compound & symmetry & functional & result \\
\hline
SrV2(P2O7)2 & P-1 & r2SCAN+U & average vibrational frequency of the strontium atoms 107 cm-1; average vibrational frequency of the vanadium atoms 307 cm-1; average vibrational frequency of the phosphorus atoms 644 cm-1; average vibrational frequency of the oxygen atoms 525 cm-1 \\
Ba6Fe8S15 & I4/m, tetragonal & DFT-r2SCAN & average vibrational frequency of the barium atoms 77 cm-1; average vibrational frequency of the iron atoms 185 cm-1; average vibrational frequency of the sulfur atoms 220 cm-1 \\
AuO & C2/c, monoclinic & DFT-r2SCAN & average vibrational frequency of the gold atoms 130 cm-1; average vibrational frequency of the oxygen atoms 481 cm-1 \\
CrMn2Se6V & R3, rhombohedral & DFT-r2SCAN & average vibrational frequency of the manganese atoms 173 cm-1; average vibrational frequency of the chromium atoms 200 cm-1; average vibrational frequency of the vanadium atoms 181 cm-1; average vibrational frequency of the selenium atoms 139 cm-1 \\
Cl3H3NSc & P-1, triclinic & r2SCAN+rVV10 & average vibrational frequency of the scandium atoms 232 cm-1; average vibrational frequency of the nitrogen atoms 551 cm-1; average vibrational frequency of the hydrogen atoms 1687 cm-1; average vibrational frequency of the chlorine atoms 166 cm-1 \\
brannerite-type O6V2Zn & - & DFT-r2SCAN & average vibrational frequency of the zinc atoms 144 cm-1; average vibrational frequency of the vanadium atoms 381 cm-1; average vibrational frequency of the oxygen atoms 446 cm-1 \\
rhombohedral perovskite LaNiO3 & - & r2SCAN+U & average vibrational frequency of the lanthanum atoms 126 cm-1; average vibrational frequency of the nickel atoms 296 cm-1; average vibrational frequency of the oxygen atoms 352 cm-1 \\
HfTe3 & P21/m & r2SCAN+rVV10 & average vibrational frequency of the hafnium atoms 111 cm-1; average vibrational frequency of the tellurium atoms 106 cm-1 \\
double perovskite Ba2NiO6W & - & r2SCAN+U & average vibrational frequency of the barium atoms 114 cm-1; average vibrational frequency of the nickel atoms 199 cm-1; average vibrational frequency of the tungsten atoms 198 cm-1; average vibrational frequency of the oxygen atoms 417 cm-1 \\
As2SSc3 & Immm, orthorhombic & DFT-r2SCAN & average vibrational frequency of the scandium atoms 197 cm-1; average vibrational frequency of the arsenic atoms 180 cm-1; average vibrational frequency of the sulfur atoms 239 cm-1 \\
C18H16MnN5O4 & P-1, triclinic & r2SCAN+rVV10 & average vibrational frequency of the manganese atoms 269 cm-1; average vibrational frequency of the carbon atoms 865 cm-1; average vibrational frequency of the oxygen atoms 543 cm-1; average vibrational frequency of the nitrogen atoms 668 cm-1; average vibrational frequency of the hydrogen atoms 1689 cm-1 \\
HfIn3Se8Y3 & R-3m, rhombohedral & r2SCAN+rVV10 & average vibrational frequency of the yttrium atoms 143 cm-1; average vibrational frequency of the indium atoms 54 cm-1; average vibrational frequency of the hafnium atoms 103 cm-1; average vibrational frequency of the selenium atoms 133 cm-1 \\
Li4Ta3NbO12 & R3 & DFT-r2SCAN & average vibrational frequency of the lithium atoms 335 cm-1; average vibrational frequency of the tantalum atoms 177 cm-1; average vibrational frequency of the niobium atoms 252 cm-1; average vibrational frequency of the oxygen atoms 446 cm-1 \\
BBr2O3RbZn2 & R32, rhombohedral & DFT-r2SCAN & average vibrational frequency of the rubidium atoms 70 cm-1; average vibrational frequency of the zinc atoms 184 cm-1; average vibrational frequency of the boron atoms 901 cm-1; average vibrational frequency of the oxygen atoms 510 cm-1; average vibrational frequency of the bromine atoms 86 cm-1 \\
Mn4NiO8 & C2/m, monoclinic & r2SCAN+U & average vibrational frequency of the nickel atoms 212 cm-1; average vibrational frequency of the manganese atoms 309 cm-1; average vibrational frequency of the oxygen atoms 477 cm-1 \\
Cs2O13P3Sb3 & P-1, triclinic & DFT-r2SCAN & average vibrational frequency of the cesium atoms 59 cm-1; average vibrational frequency of the antimony atoms 152 cm-1; average vibrational frequency of the phosphorus atoms 627 cm-1; average vibrational frequency of the oxygen atoms 479 cm-1 \\
Cs2MoBrCl5 & I4mm & r2SCAN+U+rVV10 & average vibrational frequency of the cesium atoms 57 cm-1; average vibrational frequency of the molybdenum atoms 187 cm-1; average vibrational frequency of the bromine atoms 110 cm-1; average vibrational frequency of the chlorine atoms 167 cm-1 \\
A15 Cr3Ge & - & DFT-r2SCAN & average vibrational frequency of the chromium atoms 221 cm-1; average vibrational frequency of the germanium atoms 194 cm-1 \\
AgF6MgNi & C2/c, monoclinic & r2SCAN+U & average vibrational frequency of the silver atoms 144 cm-1; average vibrational frequency of the magnesium atoms 341 cm-1; average vibrational frequency of the nickel atoms 242 cm-1; average vibrational frequency of the fluorine atoms 292 cm-1 \\
VF3·3H2O & R3m & r2SCAN+U+rVV10 & average vibrational frequency of the vanadium atoms 311 cm-1; average vibrational frequency of the oxygen atoms 448 cm-1; average vibrational frequency of the hydrogen atoms 1670 cm-1; average vibrational frequency of the fluorine atoms 268 cm-1 \\
Mo3Se8V & P-6m2, hexagonal & r2SCAN+rVV10 & average vibrational frequency of the vanadium atoms 257 cm-1; average vibrational frequency of the molybdenum atoms 231 cm-1; average vibrational frequency of the selenium atoms 183 cm-1 \\
C2H3K2O5P & P21/c & r2SCAN+rVV10 & average vibrational frequency of the potassium atoms 131 cm-1; average vibrational frequency of the hydrogen atoms 1628 cm-1; average vibrational frequency of the carbon atoms 885 cm-1; average vibrational frequency of the phosphorus atoms 598 cm-1; average vibrational frequency of the oxygen atoms 477 cm-1 \\
IrO6TaZn & P4_2nm, tetragonal & DFT-r2SCAN & average vibrational frequency of the zinc atoms 171 cm-1; average vibrational frequency of the iridium atoms 204 cm-1; average vibrational frequency of the tantalum atoms 152 cm-1; average vibrational frequency of the oxygen atoms 457 cm-1 \\
Ag2FO3P & C2/c, monoclinic & DFT-r2SCAN & average vibrational frequency of the silver atoms 76 cm-1; average vibrational frequency of the phosphorus atoms 611 cm-1; average vibrational frequency of the oxygen atoms 471 cm-1; average vibrational frequency of the fluorine atoms 339 cm-1 \\
ErH3O3 & P6_3/m, hexagonal & DFT-r2SCAN & average vibrational frequency of the erbium atoms 132 cm-1; average vibrational frequency of the oxygen atoms 408 cm-1; average vibrational frequency of the hydrogen atoms 1623 cm-1 \\
AgBiS4Zr & Imma, orthorhombic & DFT-r2SCAN & average vibrational frequency of the silver atoms 71 cm-1; average vibrational frequency of the bismuth atoms 78 cm-1; average vibrational frequency of the zirconium atoms 144 cm-1; average vibrational frequency of the sulfur atoms 227 cm-1 \\
C6K2N6Pt & P-31m, trigonal & DFT-r2SCAN & average vibrational frequency of the potassium atoms 114 cm-1; average vibrational frequency of the platinum atoms 158 cm-1; average vibrational frequency of the carbon atoms 738 cm-1; average vibrational frequency of the nitrogen atoms 509 cm-1 \\
AlB12C2 & Cm & DFT-r2SCAN & average vibrational frequency of the aluminum atoms 357 cm-1; average vibrational frequency of the boron atoms 710 cm-1; average vibrational frequency of the carbon atoms 763 cm-1 \\
Cu4FeGe2S8Zn & Amm2, orthorhombic & DFT-r2SCAN & average vibrational frequency of the copper atoms 122 cm-1; average vibrational frequency of the zinc atoms 142 cm-1; average vibrational frequency of the iron atoms 177 cm-1; average vibrational frequency of the germanium atoms 200 cm-1; average vibrational frequency of the sulfur atoms 276 cm-1 \\
CuOScSe & P4/nmm, tetragonal & DFT-r2SCAN & average vibrational frequency of the copper atoms 109 cm-1; average vibrational frequency of the scandium atoms 236 cm-1; average vibrational frequency of the oxygen atoms 446 cm-1; average vibrational frequency of the selenium atoms 137 cm-1 \\
CoN2OSr3 & P4/mmm, tetragonal & DFT-r2SCAN & average vibrational frequency of the strontium atoms 136 cm-1; average vibrational frequency of the cobalt atoms 204 cm-1; average vibrational frequency of the oxygen atoms 273 cm-1; average vibrational frequency of the nitrogen atoms 413 cm-1 \\
AgVAsO6 & C2/c & DFT-r2SCAN & average vibrational frequency of the silver atoms 140 cm-1; average vibrational frequency of the vanadium atoms 309 cm-1; average vibrational frequency of the arsenic atoms 278 cm-1; average vibrational frequency of the oxygen atoms 471 cm-1 \\